Simulation summary

Cu2HgGeSe3S [Cm]; r²SCAN; mean on site force constant (Cu): 61 N/m; mean on site force constant (Hg): 63 N/m; mean on site force constant (Ge): 190 N/m; mean on site force constant (Se): 128 N/m; mean on site force constant (S): 137 N/m